First-principles data

| Compound | Symmetry | Case | Method | Remark | Result |
|---|---|---|---|---|---|
| BaAu₂SnSe₄ | I222 | - | r2SCAN+rVV10 | - | averaged Ba self-IFC 42 N/m; averaged Au self-IFC 102 N/m; averaged Sn self-IFC 187 N/m; averaged Se self-IFC 116 N/m |
| Na₃TlO₂ | Pnma | - | r2SCAN | - | RMS atomic displacement (O, a axis, 298 K) 0.101 Å; root-mean-square displacement of oxygen atoms along b at 298 K 0.103 Å; rms displacement of O along c at 298 K 0.113 Å |
| Ba2Cd(BO3)2 | C2/m | - | r2SCAN | - | calculated bandgap 4.0 eV |
| InAlSb2 | P-4m2 | - | r2SCAN+rVV10 | - | pressure coefficient of the highest-frequency mode 6.2 cm-1/GPa; mode gamma of the highest-energy phonon 1.01; minimum mode Grüneisen parameter for frequencies at or above 50 cm-1 -2.4; bulk modulus of elasticity 52 GPa |
| BiAl(BO3)2 | C2 | - | r2SCAN | - | wavenumber ν̃ of the most intense IR line 1375 cm-1; IR intensity of the most intense mode 2597 km/mol; total infrared intensity 8919 km/mol; maximum polar LO phonon wavenumber 1492 cm-1 |
| LaLuO3 | Pnma | O 1s core level | HSE06 | - | core-level binding energy referenced to the VBM 526.07 eV |
| BeAs₂ | P2₁/c | - | r2SCAN | - | specific heat at constant volume at 298 K 0.389 kJ/(kg K) |
| BaMgSnTe₃ | P2₁/m | - | r2SCAN and r2SCAN+rVV10 | - | maximum polar LO phonon wavenumber 293 cm-1 |
| beta-lithium beryllium silicate | - | at T = 300 K | r2SCAN | - | 50% thermal conductivity accumulation frequency at 100 nm grain size 149 cm-1; 90% thermal conductivity accumulation frequency at 100 nm grain size 292 cm-1 |
| Li8PuO6 | R-3 | - | r2SCAN | - | averaged Li self-IFC 83 N/m; averaged Pu self-IFC 396 N/m; averaged O self-IFC 148 N/m |
| La₅GaSe₈ | I4̄ | at T = 300 K | r2SCAN+rVV10 | - | lattice contribution to the thermal conductivity 0.75 W/(m·K); κL (isotopically pure) 0.76 W/(m·K); phonon thermal conductivity κph in grains of size 100 nm 0.68 W/(m·K); lattice thermal diffusivity 0.50 mm²/s; volumetric heat capacity at constant volume 1.51 MJ/(m³ K); heat-capacity-weighted anharmonic linewidth-to-frequency ratio in percent 5.1 |
| Gd₂SnS₅ | Pbam | at T = 600 K | r2SCAN | - | 50% thermal conductivity accumulation frequency at 100 nm grain size 68 cm-1; 90% thermal conductivity accumulation frequency at 100 nm grain size 187 cm-1 |
| La₃SnO₆ | R3̄ | - | r2SCAN | - | enthalpy of formation -3.1 eV atom⁻¹ |
| AuInO2 | R-3m | at 300 K | r2SCAN | - | upper cut-off frequency enclosing 50% of the integrated spectral thermal conductivity κ(ω) 70 cm-1; upper cut-off frequency enclosing 90% of the integrated spectral thermal conductivity κ(ω) 161 cm-1 |
| La₂Hf₂O₅S₂ | I4/mmm | at T = 300 K | r2SCAN | - | median mean free path of heat-carrying phonons 65 nm; thermal-conductivity-weighted median phonon group velocity 2.6 km/s; median relaxation time of heat-carrying phonons 21 ps |
| CaMg3O4 | Cmmm | - | r2SCAN | - | RMS atomic displacement (Ca, a axis, 298 K) 0.060 Å; root-mean-square displacement of calcium atoms along b at 298 K 0.060 Å; rms displacement of Ca along c at 298 K 0.059 Å; RMS atomic displacement (Mg, a axis, 298 K) 0.070 Å; root-mean-square displacement of magnesium atoms along b at 298 K 0.070 Å; rms displacement of Mg along c at 298 K 0.071 Å |
| LiTbP4O12 | C2/c | - | HSE06 | - | high-frequency relative permittivity 2.55; refr. index 1.60; refractive index anisotropy (Δn) 0.018; normal-incidence reflectance below the band gap 0.053; high-frequency polarizability α∞ 18.0 Å³ per formula unit |
| Ca₃Mn₂Si₃O₁₂ | I4₁/a | - | r2SCAN+U | - | ω_max 995 cm-1; arithmetic mean of the phonon frequencies 439 cm-1; ΘD from the first moment of the phonon DOS 843 K; max. phononic bandgap width 130 cm-1; vibrational energy at 0 K 81.7 meV/atom; specific heat at constant volume at 298 K 0.683 kJ/(kg K) |
| SnSe2 | R-3m | - | r2SCAN+rVV10 | - | Sn-projected mean phonon frequency 130 cm-1; Se-projected mean phonon frequency 141 cm-1 |
| La₈O₈Te₃Se | P4/mmm | - | r2SCAN | - | averaged La self-IFC 180 N/m; averaged O self-IFC 135 N/m; averaged Te self-IFC 56 N/m; averaged Se self-IFC 41 N/m |
| ScPSe₂S₂ | P1̄ | - | r2SCAN+rVV10 | - | one-dimensional r.m.s. amplitude of vibration of scandium atoms at 298 K 0.121 Å; one-dimensional r.m.s. amplitude of vibration of phosphorus atoms at 298 K 0.115 Å; one-dimensional r.m.s. amplitude of vibration of selenium atoms at 298 K 0.125 Å; one-dimensional r.m.s. amplitude of vibration of sulfur atoms at 298 K 0.131 Å |
| FePSe | P2₁/c | - | r2SCAN | - | RMS atomic displacement (Fe, a axis, 298 K) 0.052 Å; root-mean-square displacement of iron atoms along b at 298 K 0.051 Å; rms displacement of Fe along c at 298 K 0.051 Å; RMS atomic displacement (P, a axis, 298 K) 0.062 Å; root-mean-square displacement of phosphorus atoms along b at 298 K 0.059 Å; rms displacement of P along c at 298 K 0.062 Å |
| Ac₄PdO₇ | C2/m | - | r2SCAN | has imaginary modes; without LO-TO splitting | ω_max(Γ) 521 cm-1 |
| BaLaSi4N7 | P63mc | - | r2SCAN | without LO-TO splitting | ω_max(Γ) 1061 cm-1 |